Calculated properties

## an O vacancy near the interface of amorphous Al2O3 on amorphous In3GaZn2O8, 6.7 Å into the amorphous In3GaZn2O8 from interface 2
TASK results
remark: one site in one model; shallow levels aren't counted; the defect moves or rebonds away from this site; a lower structure may be missing
stable charge with the Fermi level at the VBM of amorphous In3GaZn2O8: 2 e
stable charge with the Fermi level at the CBM of amorphous In3GaZn2O8: 0.00 e

## defect complex of an oxygen vacancy and an added hydrogen atom near the a-HfO$_{2}$/a-In$_{3}$GaZn$_{2}$O$_{8}$ heterointerface, 1.2 Å into the a-In$_{3}$GaZn$_{2}$O$_{8}$ from interface 1
DFT (r2SCAN) results
remark: one site in one model; shallow levels aren't counted; the passivant doesn't stay bonded at the defect; a nearby site is lower; a lower state of another sort isn't counted; includes a wider rearrangement of the stack; its depth differs with its charge
stable charge with the Fermi level at the VBM of amorphous In3GaZn2O8: 3 e
stable charge with the Fermi level at the CBM of amorphous In3GaZn2O8: 1 e